Within r²SCAN+rVV10, wurtzite GaN alloyed with Li and Zr at 8.33% and 16.7% of the cation sites, respectively (cell and ions relaxed to zero stress, single Ga36Zr8Li4N48 SQS cell) is found to have an ECN of N of 3.9 and a mean bond length around N of 1.975 Å.
Within r²SCAN+rVV10, wurtzite GaN alloyed with Mg and Si at 8.33% and 8.33% of the cation sites, respectively ((0001) thin film under +2% biaxial strain, one quasirandom Ga40Mg4Si4N48 supercell) is found to have an ECN of N of 3.8 and a mean bond length around N of 1.943 Å.
rock salt Al0.67Sc0.33N with Si on 8.33% of the cation sites and C on 8.33% of the anion sites (stress-free, one quasi-random Al28Sc16Si4C4N44 cell) was studied in r²SCAN+rVV10, where its ECN of N equals 5.5, its mean bond length around N equals 2.075 Å, its ECN of C equals 4.7 and its mean bond length around C equals 2.058 Å.
(Li, Hf) co-doped layered hexagonal AlN with 4.17% Li and 8.33% Hf on the cation sites, layers held flat (cell and ions relaxed to zero stress, single Al42Hf4Li2N48 SQS cell) was studied in r²SCAN+rVV10, where its ECN of N equals 4.6 and its mean bond length around N equals 1.964 Å.
Within r²SCAN+rVV10, cubic zinc-blende AlN with 4.17% of the cations substituted by Be and 4.17% by Sn (cell and ions relaxed to zero stress, single Al44Be2Sn2N48 SQS cell) is found to have an ECN of N of 4.0 and a mean bond length around N of 1.893 Å.
Within r²SCAN+rVV10, wurtzite GaN alloyed with Li and Ta at 4.17% and 4.17% of the cation sites, respectively (cell and ions relaxed to zero stress, single Ga44Li2Ta2N48 SQS cell) is found to have an ECN of N of 4.0 and a mean bond length around N of 1.948 Å.
cubic zinc-blende AlN with 16.7% of the cations substituted by Sr and 16.7% by Ti (cell and ions relaxed to zero stress, single Al32Sr8Ti8N48 SQS cell) was studied in r²SCAN+rVV10, where its ECN of N equals 3.4 and its mean bond length around N equals 1.919 Å.
rock salt GaN with Be on 4.17% of the cation sites and Hf on 4.17% of the cation sites (stress-free, one quasi-random Ga44Be2Hf2N48 cell) was studied in r²SCAN+rVV10, where its ECN of N equals 5.6 and its mean bond length around N equals 2.088 Å.
Within r²SCAN+rVV10, rock salt-type AlN:Sr,Zr (8.33% Sr, 8.33% Zr, relative to all cations) (cell and ions relaxed to zero stress, single Al40Sr4Zr4N48 SQS cell) is found to have an ECN of N of 5.0 and a mean bond length around N of 2.047 Å.